When a (120)-oriented surface of Cu2MgSiSe4 [Pmn21] (CuSe-terminated, with MgSe and Se beneath) is calculated with r2SCAN, the direction-averaged surface stress (tensile positive) is 0.1 N/m.
We ran r2SCAN on a (001)-oriented surface of Y3Ag2Zn9 [Immm] (Y-terminated, with 2 Zn beneath) and found that its direction-averaged surface stress (tensile positive) is 0.5 N/m.
When a (10-10)-oriented surface of BaNbO3 [P63/mmc] (terminated by a half layer of Ba2O2, with 2 O beneath) is calculated with r2SCAN (remark: The ionisation energy lies outside the usual range, so it may be wrong), the direction-averaged surface stress (tensile positive) is 0.0 N/m.
We ran r2SCAN on a (10-10)-oriented surface of Ba3HfSn2O9 [P-3m1] (terminated by a half layer of O, with BaSnO, 2 O and BaHfO beneath) and found that its direction-averaged surface stress (tensile positive) is 0.1 N/m.
We ran r2SCAN+rVV10 on a (011)-oriented surface of Hg3Bi4Sb2 [P-1] (terminated by a half layer of Hg, with Bi2Sb, pattern: 1 of 2 that end so beneath) and found that its direction-averaged surface stress (tensile positive) is -0.4 N/m.
When a (001)-oriented surface of BaMnGe [P4/nmm] (Ba-terminated, with Ge beneath) is calculated with r2SCAN, the direction-averaged surface stress (tensile positive) is 0.8 N/m.
When the (100) surface of C12H12BN8Tl [P-1] (ending in Tl over H) is calculated with r2SCAN+rVV10, the direction-averaged surface stress (tensile positive) is 0.1 N/m.
We ran r2SCAN on a (110)-oriented surface of Y2Ru2O7 [Fd-3m] (terminated by a half layer of O, with a half layer of YRu, a half layer of O and YRuO3 beneath) and found that its direction-averaged surface stress (tensile positive) is 1.1 N/m.
We ran r2SCAN on the (001) surface of Cu2RuO5 [C2/m] (ending in O over Ru) and found that its direction-averaged surface stress (tensile positive) is -0.8 N/m.
When a (001)-oriented surface of Gd8Sn3O8 [C2/m] (terminated by a half layer of Sn, with O beneath) is calculated with r2SCAN, the direction-averaged surface stress (tensile positive) is 1.0 N/m.
We ran r2SCAN on a (110)-oriented surface of Hf4C3O [Cmmm] (terminated by a half layer of CO, with 2 Hf beneath) and found that its direction-averaged surface stress (tensile positive) is -0.4 N/m.
We ran r2SCAN on a (100)-oriented surface of Sc2SbSe [Pnma] (SbSe-terminated, with Sc beneath) and found that its direction-averaged surface stress (tensile positive) is 0.7 N/m.
We ran r2SCAN on the (011) surface of Ba2SnS3F2 [Pnma] (ending in Ba over S) and found that its direction-averaged surface stress (tensile positive) is 0.0 N/m.
When a (100)-oriented surface of Ca4InGe4 [C2/c] (terminated by a half layer of In, with Ca beneath) is calculated with r2SCAN, the direction-averaged surface stress (tensile positive) is 0.8 N/m.
When a (10-10)-oriented surface of hcp Cd [P63/mmc] (Cd-terminated, with Cd beneath) is calculated with r2SCAN, the direction-averaged surface stress (tensile positive) is 2.4 N/m.
When the (10-10) surface of SmCuSi [P63/mmc] (ending in half a plane of Sm over CuSi) is calculated with r2SCAN, the direction-averaged surface stress (tensile positive) is -0.1 N/m.
When a (100)-oriented surface of PtCuIn4 [P4/mmm] (terminated by a half layer of CuIn2, with PtIn2 beneath) is calculated with r2SCAN, the direction-averaged surface stress (tensile positive) is 0.9 N/m.
When the (100) surface of WSb2O6 [P-1] (ending in O over Sb) is calculated with r2SCAN, the direction-averaged surface stress (tensile positive) is 0.4 N/m.
When a (0001)-oriented surface of Dy2AuAl6Si4 [R-3m] (Al-terminated, with Si beneath) is calculated with r2SCAN, the direction-averaged surface stress (tensile positive) is 1.6 N/m.
When the (001) surface of Ag2HgGeSe4 [I-42m] (ending in half a plane of Ag over 2 Se) is calculated with r2SCAN+rVV10, the direction-averaged surface stress (tensile positive) is 0.3 N/m.
We ran r2SCAN+rVV10 on a (11-20)-oriented surface of KGaBr4 [R3c] (terminated by 2 Br, with Br beneath) and found that its direction-averaged surface stress (tensile positive) is 0.1 N/m.
We ran r2SCAN on a (01-12)-oriented surface of CeMg2Ni9 [R-3m] (terminated by 3 Ni, with Mg beneath) and found that its direction-averaged surface stress (tensile positive) is 1.2 N/m.
We ran r2SCAN on the (001) surface of SrAu2Si2 [I4/mmm] (ending in half a plane of Sr over Si) and found that its direction-averaged surface stress (tensile positive) is 0.3 N/m.
When a (21-30)-oriented surface of Al5C3N [P63mc] (Al3CN-terminated, with Al4C4 beneath) is calculated with r2SCAN, the direction-averaged surface stress (tensile positive) is 0.5 N/m.